Calculations on Be-doped monoclinic Hf0.5Zr0.5O2 (P21/c) with Be on 3.12% of cation sites and charge-compensating vacancies on 1.56% of O sites (in-plane lattice fixed to the polar phase's (001) plane at 0% biaxial strain, most stable orientation of this phase, one Zr16Hf15BeO63 special quasirandom structure) with r2SCAN+rVV10 yield a mean atomic charge of O from Bader analysis of -1.35 e.